r2SCAN+rVV10 predicts that Ca₄Ni₄Al (C2/m) (+0.75% biaxial strain in the (010) plane) has an electronic DOS in a window of about ±0.2 eV centered on the Fermi energy of 0.488 states/eV per atom, a total energy per atom referenced to zero strain of 0.779 meV per atom and an average in-plane stress (tensile positive) of 0.786 GPa.
r2SCAN+rVV10 gives Mg₂CoZn₃ (R3̄m) (+1.2% shear strain between [11-20] and [1-100]) an electronic DOS in a window of about ±0.2 eV centered on the Fermi energy of 0.476 states/eV per atom, a total energy per atom referenced to zero strain of 0.399 meV per atom and a stress in shear of 0.713 GPa.